DFT results

compound	symmetry	system	functional	AMSET-calculated p-type mobility at room temperature along the axis with the second-highest mobility [cm²/Vs]	ratio of POP to total scattering rate for holes in the pristine crystal at room temperature [%]	hole POP scattering rate at room temperature (undoped crystal) [per ps]	AMSET carrier mobility at a p-type doping level of 10¹⁹ cm⁻³ and T = 300 K [cm²/Vs]	AMSET electrical conductivity at room temperature for a hole concentration of 10¹⁹ cm⁻³ [S/cm]	maximum p-type power factor along the best axis at room temperature from AMSET [μW/(cm K²)]
GeS$_{2}$	No. 137	temperature: 300, carriers: holes, doping: 19	r²SCAN	22	83	92.1	12	19	66.0
BeHgSe$_{2}$	No. 122	temperature: 300, carriers: holes, doping: 19	r²SCAN	18	99	132.5	38	61	16.2
SiSe$_{2}$	No. 137	temperature: 300, carriers: holes, doping: 19	r²SCAN	58	65	34.8	21	34	61.6
Zn$_{4}$OSe$_{3}$	No. 215	temperature: 300, carriers: holes, doping: 19	r²SCAN	24	89	76.3	21	34	28.2
SnHfS$_{3}$	No. 62	temperature: 300, carriers: holes, doping: 19	r²SCAN	21	96	129.3	15	25	4.0
AgHoBaSe$_{3}$	No. 63	temperature: 300, carriers: holes, doping: 19	r²SCAN	17	100	146.3	41	66	12.6
InCd$_{2}$LiSe$_{4}$	No. 31	temperature: 300, carriers: holes, doping: 19	r²SCAN	13	96	117.7	20	32	13.6